Computed values

crystal & space group & method & remark & result \\
\hline
Pnma GdGaO3(110) on Pmc21 AlGaN2(010) [wurtzite (10-10)] & - & r²SCAN+rVV10 & - & work of separation per unit area 2.08 J m-2; shortest distance across the interface 1.87 Å; interface dipole (ID) -0.134 eV \\
Cr1 Ir1 O4 & I4$_1$md & DFT (r2SCAN) & - & bulk modulus B 253 GPa \\
Te$_2$SO$_7$(010) with an Al(100) overlayer & - & r²SCAN+rVV10 & - & shortest distance across the interface 1.80 Å; interface dipole (ID) -2.25 eV \\
Fm-3m TiN(100) on R-3m RbLuSe2(10-14) & - & r²SCAN+rVV10 with HSE06 band edges & this method failed a lab check: a barrier's change between two metals on one substrate & n-type Schottky barrier 0.786 eV; p-type Schottky barrier 1.87 eV \\
YPd$_3$(110) contact on Ba$_3$Nb$_2$O$_8$(01$\bar{1}$2), lattice match 2 & - & r²SCAN+rVV10 with HSE06 band edges & this method failed a lab check: a barrier's change between two metals on one substrate & n-type Schottky barrier 1.53 eV; p-type Schottky barrier 4.66 eV \\
Hg$_{0.6875}$Cd$_{0.0625}$Mg$_{0.25}$S$_{0.6875}$Te$_{0.3125}$/ZnSe$_{0.1875}$Te$_{0.8125}$ heterojunction, coherently strained to (110)-oriented ZnTe & - & HSE06 + spin-orbit coupling & - & conduction band offset ΔE$_c$ (positive if lower in Hg$_{0.6875}$Cd$_{0.0625}$Mg$_{0.25}$S$_{0.6875}$Te$_{0.3125}$) 1.35 eV; valence band offset ΔE$_v$ (positive if lower in ZnSe$_{0.1875}$Te$_{0.8125}$) -0.343 eV; computed E$_g$(Hg$_{0.6875}$Cd$_{0.0625}$Mg$_{0.25}$S$_{0.6875}$Te$_{0.3125}$) 0.714 eV; computed E$_g$(ZnSe$_{0.1875}$Te$_{0.8125}$) 1.72 eV \\
tetragonal ZrO$_2$(001) with a GeF$_2$(100) overlayer & - & r²SCAN+rVV10 & - & work of separation per unit area 1.13 J m-2; shortest distance across the interface 1.89 Å; interface dipole (ID) 0.311 eV \\
Mg1 Sn2 Y1 & I$\bar{4}$2m & DFT (r2SCAN) & - & energy released on reaction with solid magnesium 0.28 eV per Mg atom; first-stage gravimetric Mg uptake capacity 13.9 % \\
Al(111) contact on In$_4$Se$_3$(010) & - & r²SCAN+rVV10 with HSE06 band edges & this method failed a lab check: a barrier's change between two metals on one substrate & n-type Schottky barrier 0.215 eV; p-type Schottky barrier 0.408 eV \\
In0.5Ga0.5As0.5625Sb0.4375/In0.5Ga0.5Sb on GaSb(001) & - & HSE06 + spin-orbit coupling & - & conduction band offset ΔE$_c$ (positive if lower in In$_{0.5}$Ga$_{0.5}$As$_{0.5625}$Sb$_{0.4375}$) 0.486 eV; valence band offset ΔE$_v$ (positive if lower in In$_{0.5}$Ga$_{0.5}$Sb) -0.398 eV; computed E$_g$(In$_{0.5}$Ga$_{0.5}$As$_{0.5625}$Sb$_{0.4375}$) 0.241 eV; computed E$_g$(In$_{0.5}$Ga$_{0.5}$Sb) 0.328 eV \\
HfSb & P213 & DFT (r2SCAN) & - & shear elastic modulus 61 GPa; Young's modulus 155 GPa \\
PtSSe/PbI$_2$ heterobilayer & - & r²SCAN+rVV10 & - & binding energy per unit area 10.6 meV/Å²; van der Waals gap 3.68 Å; interfacial dipole shift 0.0674 eV \\